Calculated properties

At the DFT (PBE) level, YAl2GaN4 in I4/mmm, no. 139 shows a volumetric mass density of 5.168 g/cc, an average nearest-neighbor distance of 2.043 Å, a cell parameter a of 4.554 Å, a c lattice constant of 8.325 Å and a mean bond length between the Al site and its 6 nearest neighbours of 2.215 Å.

According to SevenNet-l3i5 (machine-learned potential), RbKCd2F6 in Fm-3m, no. 225 has an isotropic aggregate VP of 4.511 km s⁻¹, a transverse wave speed cT in a polycrystalline solid of 2.328 km s⁻¹ and an elastic Debye temperature θD of 295.8 K.

At the r2SCAN meta-GGA level, W in Im-3m shows an electronic DOS g(EF) of 0.373 states/eV per atom and a Fermi-surface average of vF of 8.657 10⁵ m/s.

At the GW (G0W0 from PBEsol) level, Nowotny–Juza LiCdP shows a theoretical bandgap energy of 1.19 eV. In experiments on it, the band gap is 1.3 eV (half-Heusler).